Within r²SCAN on HSE06 geometries, Nb incorporated on the Si sublattice (Nb_Si) in α-quartz SiO₂ (space group P3₂21) (charge 0, spin 1/2, about C2 symmetry, nucleus: Nb with 4 O at 1.89 to 1.90 Å, part of the defect and with the most spin) (remark: not checked against measurements) is found to have a quadrupole coupling eQVzz/h of ⁹³Nb of -41.8 MHz.
Within r²SCAN on HSE06 geometries, Nb incorporated on the Hf sublattice (Nb_Hf) in baddeleyite-type HfO₂ (charge -1, spin 1, about C1 symmetry, nucleus: Nb with 7 O at 2.11 to 2.28 Å, part of the defect and with the most spin) (remark: not checked against measurements) is found to have a quadrupole coupling eQVzz/h of ⁹³Nb of 41.4 MHz.
Within DD-PBE0 on HSE06 geometries, Nb on Si's site in diamond cubic Si (space group Fd-3m) (charge 0, spin 1/2, about D2d symmetry, nucleus: Nb with 4 Si at 2.51 to 2.52 Å, part of the defect and with the most spin) (remark: not checked against measurements) is found to have a quadrupole coupling eQVzz/h of ⁹³Nb of -40.7 MHz.